| Formula | Symmetry | System | Method | Result | expt. |
|---|---|---|---|---|---|
| Sc3Ni2Zn | P4/mmm | same cell size and shape as Sc3Pd2Zn | TM | density of states N(E) averaged over approximately EF ± 0.2 eV 0.698 states/eV per atom | - |
| Ti2NbAl3 | Cmmm | - | HSE06 | density of states N(E) averaged over approximately EF ± 0.2 eV 0.498 states/eV per atom | - |
| Hf2PdNi3Al2 | P-4m2 | - | PBEsol | density of states N(E) averaged over approximately EF ± 0.2 eV 0.674 states/eV per atom | - |
| Ga3AlNAs3 | P3m1 | - | PBEsol | density of states N(E) averaged over approximately EF ± 0.2 eV 0.079 states/eV per atom | - |
| ScPtIn | P-62m | - | HISS+SOC | density of states N(E) averaged over approximately EF ± 0.2 eV 0.464 states/eV per atom | - |
| ZrAg2In4 | P4/mmm | - | WC | density of states N(E) averaged over approximately EF ± 0.2 eV 0.323 states/eV per atom | - |
| molybdenum monocarbide (MoC) | Cmcm | - | vdW-DF2 | density of states N(E) averaged over approximately EF ± 0.2 eV 0.589 states/eV per atom; mean Fermi velocity ⟨vF⟩ 5.081 10⁵ m/s | - |
| Ca2Zn2GeSn | P-6m2 | same cell size and shape as Sr2Zn2GeSn | HSE06 | density of states N(E) averaged over approximately EF ± 0.2 eV 0.193 states/eV per atom | - |
| PtPd | P-6m2 | - | HSE06 | density of states N(E) averaged over approximately EF ± 0.2 eV 1.040 states/eV per atom | - |
| MnCo2Sn | Fm-3m | +3.38% shear strain between [110] and [001] | PBEsol+SOC | density of states N(E) averaged over approximately EF ± 0.2 eV 0.334 states/eV per atom; maximum local spin moment 3.164 μB; maximum absolute m_orb over all atomic sites 0.034 μB | unstrained MnCo2Sn (L2_1, Fm-3m): ordered moment = 3.6 μB (for Mn) |
| Ta3VW4 | P4/mmm | - | LAK | density of states N(E) averaged over approximately EF ± 0.2 eV 0.810 states/eV per atom | - |
| Au3Cu5 | Cmmm | biaxial ε∥ = -1.2%, (001) plane | LDA | density of states N(E) averaged over approximately EF ± 0.2 eV 0.313 states/eV per atom | - |